DFT results

Calculations on orthorhombic intermetallic CuAgZn (space group Imm2) with r2SCAN yield a permittivity at 633 nm (ε1) of -19 and a permittivity at 633 nm (ε2) of 3.3.